Calculated properties

- tetragonal tantalum vanadium carbide (TaVC<sub>2</sub>) (space group I4<sub>1</sub>/amd): r2SCAN bulk modulus 296 GPa
- triclinic Sr<sub>7</sub>Mg<sub>5</sub>Si<sub>8</sub>O<sub>28</sub> (space group P1): MS2 magnetic moment 0.00 μB/atom
- Ga2GeS2 (space group P-3m1): r2SCAN+D4 formation energy -0.58 eV/atom
- orthorhombic rubidium hafnium oxide (Rb<sub>2</sub>HfO<sub>3</sub>) (space group Cmcm): r2SCAN+rVV10 volume 18.9 Å³/atom
- orthorhombic intermetallic Hf<sub>3</sub>Ti<sub>2</sub>Ta<sub>7</sub>Au<sub>3</sub> (space group Cmmm): PBEsol bulk modulus 171 GPa
- CsLa18O27 (space group C2/m): r2SCAN shear modulus 12 GPa, Young's modulus 33 GPa
- orthorhombic copper sulfide (Cu<sub>2</sub>S) (space group Cmcm): r2SCAN magnetic moment 0.00 μB/atom
- hexagonal Hf<sub>2</sub>BSb (space group P6<sub>3</sub>/mmc): r2SCAN volume 18.4 Å³/atom
- orthorhombic intermetallic MgCuZn (space group Imma): r2SCAN formation energy -0.21 eV/atom
- aluminum antimonide (AlSb): an optimally tuned hybrid (PBE-based, with a spin-orbit correction) theoretical excess of the least direct gap over the band gap, by the optimally tuned hybrid 0.54 eV
- tetragonal Ti<sub>4</sub>NbC<sub>4</sub>N (space group I4/m): r2SCAN formation energy -1.12 eV/atom
- hexagonal sodium tantalum sulfide (NaTaS<sub>2</sub>) (space group P6<sub>3</sub>/mmc), anion: S: r2SCAN energy of hydrolysis to H2S -0.84 eV per H₂O